According to r²SCAN+SOC, a neutral vacant gallium site (site 2 of 3) in Ga5InSb6 (space group R3) (24-atom cell, from the pure elements) (remark: doubtful: it includes the strain energy of another functional's geometry) has a formation energy of 2.3 eV.

According to hybrid DFT (HSE06), a neutral nitrogen interstitial defect in ZnCuTi6 (space group P4/mmm) (32-atom cell, from the pure elements) (remark: doubtful: it includes the strain energy of another functional's geometry) has a formation energy of -2.8 eV.

At the SOGGA11 level, a neutral Ru interstitial in KRuTeO6 (space group P312) (27-atom cell, from the pure elements) (remark: not the ground state; doubtful: it includes the strain energy of another functional's geometry) shows a formation energy of 0.6 eV.

At the r²SCAN+SOC level, a neutral Mo interstitial in ZrMoN2 (space group P-6m2) (32-atom cell, from the pure elements) shows a formation energy of 4.1 eV.